DFT results

Task: estimate the PBE0-D3(BJ) result for gaseous BrF3.
Answer: shortest Br–F bond distance between the central atom and a ligand 1.720 Å, r_max(Br–F), central atom to ligand 1.810 Å, intrinsic atomic orbital partial charge on the central bromine 1.46 e and central-atom Br charge from Bader charge analysis 1.61 e